Calculated properties

With DFT (r2SCAN), we obtain for V at the (11-22)[1-100] symmetric tilt grain boundary in hcp Ru (substituting on the most open Ru site, one solute atom per 0.95 nm²) (remark: this method missed its lab check) a solute binding energy relative to a substitutional site in bulk Ru, negative if bound of -0.09 eV.